When Mo5W7 (space group C2/m) is calculated with PET-OMat-S (machine-learned potential), the wavenumber of the lowest-lying optical phonon at the Brillouin zone centre (negative if imaginary) is 98.23 cm⁻¹. We ran MACE-MPA-0 (machine-learned potential) on PtSc6Se2 (space group P-62m) and found that its wavenumber of the lowest-lying optical phonon at the Brillouin zone centre (negative if imaginary) is 51.53 cm⁻¹. We ran PET-OMAD-S (machine-learned potential) on La5YSb6 (space group C2/m) and found that its wavenumber of the lowest-lying optical phonon at the Brillouin zone centre (negative if imaginary) is 28.84 cm⁻¹. We ran DFT (PBEsol) on CoV7 (space group I4/mmm) and found that its wavenumber of the lowest-lying optical phonon at the Brillouin zone centre (negative if imaginary) is 162.8 cm⁻¹. We ran DFT (PBEsol) on Ca2Hf3O8 (space group C2/m) and found that its wavenumber of the lowest-lying optical phonon at the Brillouin zone centre (negative if imaginary) is 90.12 cm⁻¹, its average ε_∞ is 3.864 and its directionally averaged long-wavelength refractive index is 1.966. We ran DFT (PBEsol) on HfNZr4 (space group P-1) (remark: doubtful: it relaxed to a cell whose proportions differ from the given one's by over 8%) and found that its wavenumber of the lowest-lying optical phonon at the Brillouin zone centre (negative if imaginary) is 73.59 cm⁻¹. We ran DFT (PBEsol) on NiRuSi2Sr (space group I-4m2) and found that its wavenumber of the lowest-lying optical phonon at the Brillouin zone centre (negative if imaginary) is 150.0 cm⁻¹. We ran PET-OMAD-S (machine-learned potential) on Ir5PtSc6 (space group Cmmm) and found that its wavenumber of the lowest-lying optical phonon at the Brillouin zone centre (negative if imaginary) is 81.13 cm⁻¹. When CMn2ScSi2Y (space group Cm) is calculated with DFT (PBEsol), the wavenumber of the lowest-lying optical phonon at the Brillouin zone centre (negative if imaginary) is 166.5 cm⁻¹. We ran DFT (PBEsol) on HgBiAs (space group R3m) and found that its wavenumber of the lowest-lying optical phonon at the Brillouin zone centre (negative if imaginary) is 49.79 cm⁻¹. We ran DFT (PBEsol) on SbAlTe3 (space group P21/m) and found that its wavenumber of the lowest-lying optical phonon at the Brillouin zone centre (negative if imaginary) is 20.68 cm⁻¹. When GeLaPt2 (space group Cmcm) is calculated with DFT (PBEsol), the wavenumber of the lowest-lying optical phonon at the Brillouin zone centre (negative if imaginary) is 55.59 cm⁻¹. We ran MACE-MPA-0 (machine-learned potential) on OSc6Sn2 (space group Fm-3m) and found that its wavenumber of the lowest-lying optical phonon at the Brillouin zone centre (negative if imaginary) is 109.2 cm⁻¹. We ran PET-MAD-S 1.6 (machine-learned potential) on HfPdGa2 (space group Pnma) and found that its wavenumber of the lowest-lying optical phonon at the Brillouin zone centre (negative if imaginary) is 63.49 cm⁻¹. When Ga2Ir3Zn (space group P4/mmm) is calculated with PET-MAD-S 1.6 (machine-learned potential), the wavenumber of the lowest-lying optical phonon at the Brillouin zone centre (negative if imaginary) is 68.14 cm⁻¹. When MgSe2Sr (space group R-3m) is calculated with DFT (PBEsol), the wavenumber of the lowest-lying optical phonon at the Brillouin zone centre (negative if imaginary) is 115.7 cm⁻¹. When RuCo3Ni3 (space group R3m) is calculated with SevenNet-0 (machine-learned potential), the wavenumber of the lowest-lying optical phonon at the Brillouin zone centre (negative if imaginary) is 53.16 cm⁻¹. We ran PET-MAD-S 1.6 (machine-learned potential) on CuNb3Ru4 (space group I4/mmm) and found that its wavenumber of the lowest-lying optical phonon at the Brillouin zone centre (negative if imaginary) is 112.0 cm⁻¹. We ran DFT (PBEsol) on ordered IrIn0.5Ga0.5 (space group P4/mmm) and found that its wavenumber of the lowest-lying optical phonon at the Brillouin zone centre (negative if imaginary) is 66.94 cm⁻¹. We ran PET-MAD-S 1.6 (machine-learned potential) on AgAuCs2Te2 (space group P-6m2) and found that its wavenumber of the lowest-lying optical phonon at the Brillouin zone centre (negative if imaginary) is 29.44 cm⁻¹. We ran EAM (force field) on AgNiPt4 (space group P4/mmm) and found that its wavenumber of the lowest-lying optical phonon at the Brillouin zone centre (negative if imaginary) is 47.18 cm⁻¹. When Al3Ge2Sc3Zn (space group P-62m) is calculated with DFT (PBEsol), the wavenumber of the lowest-lying optical phonon at the Brillouin zone centre (negative if imaginary) is 127.1 cm⁻¹. When Ba5O4 (space group I4/m) is calculated with MACE-MPA-0 (machine-learned potential), the wavenumber of the lowest-lying optical phonon at the Brillouin zone centre (negative if imaginary) is -50.78 cm⁻¹. When V3Mo2Ru (space group Cmmm) is calculated with PET-MAD-S 1.6 (machine-learned potential), the wavenumber of the lowest-lying optical phonon at the Brillouin zone centre (negative if imaginary) is 136.2 cm⁻¹.